Simulation summary

Task: estimate the r²SCAN result for CaMg2ZnF8 (space group Cmmm, #65).
Answer: mean net atomic charge of Ca from Bader analysis 1.68 e, mean net atomic charge of Mg from Bader analysis 1.80 e, mean net atomic charge of Zn from Bader analysis 1.53 e and mean net atomic charge of F from Bader analysis -0.85 e

Q: What does r²SCAN+U give for K2Fe(SeO4)2·2H2O (space group P-1, #2)?
A: The mean net atomic charge of K from Bader analysis is 0.89 e, the mean net atomic charge of Fe from Bader analysis is 1.55 e, the mean net atomic charge of H from Bader analysis is 0.63 e, the mean net atomic charge of Se from Bader analysis is 2.95 e and the mean net atomic charge of O from Bader analysis is -1.18 e.

Q: What does r²SCAN give for LiTiVO5 (space group C2/c, #15)?
A: The mean net atomic charge of Li from Bader analysis is 0.93 e, the mean net atomic charge of Ti from Bader analysis is 2.39 e, the mean net atomic charge of V from Bader analysis is 2.29 e and the mean net atomic charge of O from Bader analysis is -1.12 e.

Task: estimate the r²SCAN result for Pd2Sn (space group P63/mmc, #194).
Answer: mean net atomic charge of Pd from Bader analysis -0.38 e and mean net atomic charge of Sn from Bader analysis 0.77 e

Task: estimate the r²SCAN+rVV10 result for niobium(IV) chloride (space group C2/m, #12).
Answer: mean net atomic charge of Nb from Bader analysis 2.11 e and mean net atomic charge of Cl from Bader analysis -0.53 e

Q: What does r²SCAN give for Sc2IrAl3 (space group R-3m, #166)?
A: The mean net atomic charge of Sc from Bader analysis is 1.48 e, the mean net atomic charge of Ir from Bader analysis is -4.27 e and the mean net atomic charge of Al from Bader analysis is 0.43 e.

Task: estimate the r²SCAN result for Ti4Ni2N (space group Fd-3m, #227).
Answer: mean net atomic charge of Ti from Bader analysis 1.31 e, mean net atomic charge of Ni from Bader analysis -1.69 e and mean net atomic charge of N from Bader analysis -1.88 e

Q: What does r²SCAN+U+rVV10 give for Cu2SbBr6 (space group C2/m, #12)?
A: The mean net atomic charge of Cu from Bader analysis is 0.63 e, the mean net atomic charge of Sb from Bader analysis is 1.42 e and the mean net atomic charge of Br from Bader analysis is -0.45 e.

Task: estimate the r²SCAN result for Ce3ScHf2P6 (space group C2/m, #12).
Answer: mean net atomic charge of Ce from Bader analysis 1.58 e, mean net atomic charge of Sc from Bader analysis 1.69 e, mean net atomic charge of Hf from Bader analysis 1.90 e and mean net atomic charge of P from Bader analysis -1.70 e

Q: What does r²SCAN+rVV10 give for Na2SrI4 (space group Imma)?
A: The mean net atomic charge of Na from Bader analysis is 0.87 e, the mean net atomic charge of Sr from Bader analysis is 1.55 e and the mean net atomic charge of I from Bader analysis is -0.82 e.

Task: estimate the r²SCAN result for Sr2Pt2In3Sn (space group Cm, #8).
Answer: mean net atomic charge of Sr from Bader analysis 1.37 e, mean net atomic charge of Pt from Bader analysis -1.50 e, mean net atomic charge of In from Bader analysis 0.09 e and mean net atomic charge of Sn from Bader analysis -0.02 e

Q: What does r²SCAN give for ZnAl2SiO6 (space group C2/c)?
A: The mean net atomic charge of Zn from Bader analysis is 1.35 e, the mean net atomic charge of Al from Bader analysis is 2.58 e, the mean net atomic charge of Si from Bader analysis is 3.35 e and the mean net atomic charge of O from Bader analysis is -1.64 e.

Q: What does r²SCAN give for PrCr4Al8 (space group I4/mmm, #139)?
A: The mean net atomic charge of Pr from Bader analysis is 1.34 e, the mean net atomic charge of Cr from Bader analysis is -0.40 e and the mean net atomic charge of Al from Bader analysis is 0.03 e.

Task: estimate the r²SCAN result for LaRhPt2Ga4 (space group R-3m, #166).
Answer: mean net atomic charge of La from Bader analysis 1.53 e, mean net atomic charge of Rh from Bader analysis -0.55 e, mean net atomic charge of Pt from Bader analysis -1.24 e and mean net atomic charge of Ga from Bader analysis 0.38 e

Task: estimate the r²SCAN result for CaRhP2O7 (space group Imma, #74).
Answer: mean net atomic charge of Ca from Bader analysis 1.70 e, mean net atomic charge of Rh from Bader analysis 1.00 e, mean net atomic charge of P from Bader analysis 3.87 e and mean net atomic charge of O from Bader analysis -1.49 e

Q: What does r²SCAN+rVV10 give for C12H10Cl2N4Zn (space group C2/c, #15)?
A: The mean net atomic charge of Zn from Bader analysis is 1.21 e, the mean net atomic charge of C from Bader analysis is 0.36 e, the mean net atomic charge of N from Bader analysis is -1.36 e, the mean net atomic charge of H from Bader analysis is 0.13 e and the mean net atomic charge of Cl from Bader analysis is -0.71 e.

Q: What does r²SCAN give for La2Cu7Ga3 (space group P2/m)?
A: The mean net atomic charge of La from Bader analysis is 1.44 e, the mean net atomic charge of Cu from Bader analysis is -0.32 e and the mean net atomic charge of Ga from Bader analysis is -0.22 e.

Task: estimate the r²SCAN result for ZrNb3Ir6 (space group P21/m, #11).
Answer: mean net atomic charge of Zr from Bader analysis 1.76 e, mean net atomic charge of Nb from Bader analysis 1.33 e and mean net atomic charge of Ir from Bader analysis -0.96 e

Q: What does r²SCAN give for AgMg4(AsO4)3 (space group I-42d, #122)?
A: The mean net atomic charge of Ag from Bader analysis is 0.66 e, the mean net atomic charge of Mg from Bader analysis is 1.78 e, the mean net atomic charge of As from Bader analysis is 2.83 e and the mean net atomic charge of O from Bader analysis is -1.36 e.

Q: What does r²SCAN give for LiMgPtSn (space group F-43m, #216)?
A: The mean net atomic charge of Li from Bader analysis is 0.85 e, the mean net atomic charge of Mg from Bader analysis is 1.59 e, the mean net atomic charge of Pt from Bader analysis is -2.27 e and the mean net atomic charge of Sn from Bader analysis is -0.18 e.

Task: estimate the r²SCAN result for MgPd2Ag (space group P4/mmm, #123).
Answer: mean net atomic charge of Mg from Bader analysis 1.60 e, mean net atomic charge of Pd from Bader analysis -0.70 e and mean net atomic charge of Ag from Bader analysis -0.21 e

Q: What does r²SCAN give for Fe6Sn23 (space group Fm-3m, #225)?
A: The mean net atomic charge of Fe from Bader analysis is -0.08 e and the mean net atomic charge of Sn from Bader analysis is 0.02 e.

Task: estimate the r²SCAN result for La2Ni3RuAs4 (space group P-4m2, #115).
Answer: mean net atomic charge of La from Bader analysis 1.56 e, mean net atomic charge of Ni from Bader analysis -0.12 e, mean net atomic charge of Ru from Bader analysis -0.37 e and mean net atomic charge of As from Bader analysis -0.59 e

Task: estimate the r²SCAN result for LiGdOS (space group P4/nmm, #129).
Answer: mean net atomic charge of Li from Bader analysis 0.87 e, mean net atomic charge of Gd from Bader analysis 2.09 e, mean net atomic charge of O from Bader analysis -1.35 e and mean net atomic charge of S from Bader analysis -1.61 e

Task: estimate the r²SCAN result for YNi3Al9 (space group R32, #155).
Answer: mean net atomic charge of Y from Bader analysis 1.50 e, mean net atomic charge of Ni from Bader analysis -3.81 e and mean net atomic charge of Al from Bader analysis 1.16 e

Task: estimate the r²SCAN result for La2Pt5Ge (space group Cm, #8).
Answer: mean net atomic charge of La from Bader analysis 1.69 e, mean net atomic charge of Pt from Bader analysis -0.77 e and mean net atomic charge of Ge from Bader analysis 0.47 e

Q: What does r²SCAN+U give for Ni2Ge3O8 (space group C2/m, #12)?
A: The mean net atomic charge of Ni from Bader analysis is 1.37 e, the mean net atomic charge of Ge from Bader analysis is 2.51 e and the mean net atomic charge of O from Bader analysis is -1.28 e.

Task: estimate the r²SCAN result for K3ZnB5O10 (space group P21/c, #14).
Answer: mean net atomic charge of K from Bader analysis 0.88 e, mean net atomic charge of Zn from Bader analysis 1.36 e, mean net atomic charge of B from Bader analysis 2.41 e and mean net atomic charge of O from Bader analysis -1.60 e

Q: What does r²SCAN+rVV10 give for K3Cu3Ta2Se8 (space group C2/c)?
A: The mean net atomic charge of K from Bader analysis is 0.84 e, the mean net atomic charge of Cu from Bader analysis is 0.33 e, the mean net atomic charge of Ta from Bader analysis is 1.74 e and the mean net atomic charge of Se from Bader analysis is -0.87 e.

Q: What does r²SCAN give for HfCoAl (space group P-62m)?
A: The mean net atomic charge of Hf from Bader analysis is 1.42 e, the mean net atomic charge of Co from Bader analysis is -2.46 e and the mean net atomic charge of Al from Bader analysis is 1.04 e.

Q: What does r²SCAN give for SrNi2Sn2 (space group C2/m)?
A: The mean net atomic charge of Sr from Bader analysis is 1.40 e, the mean net atomic charge of Ni from Bader analysis is -0.50 e and the mean net atomic charge of Sn from Bader analysis is -0.20 e.

Task: estimate the r²SCAN result for SrCuAl2 (space group Cmcm).
Answer: mean net atomic charge of Sr from Bader analysis 1.31 e, mean net atomic charge of Cu from Bader analysis -2.30 e and mean net atomic charge of Al from Bader analysis 0.49 e